DFT results

compound	symmetry	method	remark	ΔE relative to Imm2 [meV atom⁻¹]
SnS	P6$_3$mc	RPA@r2SCAN	doubtful: it includes the strain energy of another functional's geometry	184.4
TiPtO4	Cmmm	DFT (LDA)	doubtful: it includes the strain energy of another functional's geometry	-11.39
In$_3$Se	R$\bar{3}$m	MS1	doubtful: it includes the strain energy of another functional's geometry	-28.01